Simulation summary

crystal  space group  case  method  remark  result
SrZn2Al5  Immm  (010) face, 11.0 Å thick layer  r2SCAN+SOC  doubtful  mean density of states in a window of roughly ±0.2 eV centred on EF 0.291 states/eV per atom
Ca2Ga5Al3  P-4m2  neutral antisite Ga on the Al sublattice (5-fold site), supercell size: 30 atoms  GGA-PBEsol  -  mean density of states in a window of roughly ±0.4 eV centred on EF 0.270 states/eV per atom
hexagonal gallium telluride  -  Ca dopant on a Ga site, 1-in-16 replacement  rVV10  -  mean density of states in a window of roughly ±0.4 eV centred on EF 0.125 states/eV per atom
Ba3Sc2Bi4  C2/m  -  GGA-PBEsol  -  mean atomic volume 37.4 A^3/atom
Ti2GeO6  C2/c  Fe substituting for Ge, 1 in 4  GGA-PBEsol  doubtful  energy of substitution 2.39 eV
Ni2Cu7  P-31m  neutral vacant Cu site (next to 10 Cu and 2 Ni), supercell size: 27 atoms  HISS  -  mean density of states in a window of roughly ±0.4 eV centred on EF 0.292 states/eV per atom
YSc2Pd4Zn  R-3m  (11-20) face, 6.8 Å thick layer  HISS  doubtful: it includes the strain energy of another functional's geometry  surface energy γ 1.20 J m⁻²
TaAuAg  -  slab cut parallel to the (110) plane, thickness ~8 Å, Cu replacing the outermost Ag atoms  HSE06  -  workfunction 4.22 eV
TaCrAlC  P63mc  (10-10) face, 12.9 Å thick layer  r²SCAN  -  mean density of states in a window of roughly ±0.2 eV centred on EF 0.478 states/eV per atom; electron spin polarization in an energy window around EF 22.13 %
TaNb2Mo3  P4/mmm  (101) face, 6.1 Å thick layer  GGA-PBEsol  -  surface energy γ 3.33 J m⁻²
zircon-type cerium(IV) silicate  -  (110) face, 4.9 Å thick layer  r²SCAN  -  calculated VBM–CBM gap 1.71 eV
spinel ZnGa2O4  Fd-3m  Zr substituting for Ga, 1 in 8  LDA  doubtful: it includes the strain energy of another functional's geometry  energy of substitution -1.47 eV